{"formula": "amorphous In-Ga-Zn-O (In:Ga:Zn = 1:1:4)", "case": "O atom (bonded to 2 Ga and 1 Zn; 2.79 Å from the defect) at an O vacancy holding one H (charge +1; as H on metal; the missing O was bonded to 1 Ga and 2 Zn; nearest metals Ga at 1.7 Å, Zn at 1.9 Å, Zn at 2.9 Å, Ga at 3.4 Å and Zn at 3.4 Å)", "xc": "LAK on r2SCAN geometries", "remark": "such values missed their lab check; a learned potential made the glass", "¹⁷O quadrupolar coupling constant C_Q [MHz]": 4.60}
{"formula": "amorphous InGaZnO4 (cooled at 3 K/ps)", "case": "O atom (bonded to 2 In and 1 Ga; 3.35 Å from the defect) at interstitial H (charge +1; as a hydroxyl; nearest metals Ga at 2.3 Å, Zn at 2.4 Å, Zn at 2.5 Å, Ga at 2.6 Å and Zn at 3.2 Å)", "xc": "HSE06 on r2SCAN geometries", "remark": "such values missed their lab check; a learned potential made the glass", "¹⁷O quadrupolar coupling constant C_Q [MHz]": 5.93}